Calculated properties

With r²SCAN+rVV10, we obtain for the (010) facet of PtHfSi2 (space group Pmn2_1) (11.4 Å thick layer) a workfunction of 4.0 eV.
With DFT (PBEsol), we obtain for Ta5RhPt4 (space group P4/mmm) a formation energy per atom of -0.6 eV/atom.
Calculations on the (11-20) facet of FeMn (space group R-3m) (6.1 Å thick layer) with DFT (PBEsol) (remark: doubtful: the cells may be in different spin or electronic states, so their differences needn't come from the stated change) yield a net magnetization of 0.9 μB/atom.
Calculations on the (010) facet of Sc6SbSe5 (space group C2/m) (5.8 Å thick layer) with DFT (PBEsol) yield a calculated energy band gap of 0.0 eV.